* a-SiO2 (4.1 OH/nm²), reaction [C2H3O2]* + Mo(C6H6)2 → [C2H3O2]Mo(C6H6)* + C6H6 at a full inhibitor layer of acetic acid (bound by AcOH + OH* → C2H3O2* + H2O; 3.4 per nm²), less one molecule per cell,, 1.45 nm² slab cell, gas phase at 10 Pa: transition-state theory on HSE06-D3(BJ)//r2SCAN+rVV10 (remark: not checked against measurements; from a constrained structure, not a true saddle; one patch of a glass that a learned potential made; the slab has a lower form; with estimated vibrations) Arrhenius activation energy at 250 °C, relative to the adsorbed state 1.91 eV, log10 of the rate constant from the adsorbed state in s⁻¹ at 250 °C -6.4
* NH2/NH-terminated amorphous Si3N4 (4.3 NH2/nm², 4.3 NH/nm²), reaction N-H* + MoCl5 → N-MoCl4* + HCl at a full inhibitor layer of butanoic acid (bound by nPrCOOH + NH2* → C4H7O2* + NH3; 4.3 per nm²), less one molecule per cell,, 1.16 nm² slab cell, gas phase at 10 Pa: transition-state theory on HSE06-D3(BJ)//r2SCAN+rVV10 (remark: not checked against measurements; from a constrained structure, not a true saddle; its edge-sharing tetrahedra may be unusually reactive; one patch of a glass that a learned potential made; the slab has a lower form; the true top may be higher; with estimated vibrations) Arrhenius activation energy at 400 °C, relative to the adsorbed state 1.22 eV, log10 of the rate constant from the adsorbed state in s⁻¹ at 400 °C 4.1, log10 of the reaction probability per surface collision at 400 °C -7.9
* a-Al2O3 (7.2 OH/nm²), reaction [C6H6N]* + WCl5 → Cl* + [C6H6N]WCl4 at a full inhibitor layer of aniline (bound by aniline + OH* → C6H6N* + H2O; 4.5 per nm²), less one molecule per cell,, 1.11 nm² slab cell, gas phase at 10 Pa: transition-state theory on HSE06-D3(BJ)//r2SCAN+rVV10 (remark: not checked against measurements; its electronic state is in doubt; one patch of a glass that a learned potential made; the slab has a lower form; with estimated vibrations) Arrhenius activation energy at 400 °C, relative to the adsorbed state 0.63 eV, log10 of the rate constant from the adsorbed state in s⁻¹ at 400 °C 6.1, log10 of the reaction probability per surface collision at 400 °C -5.6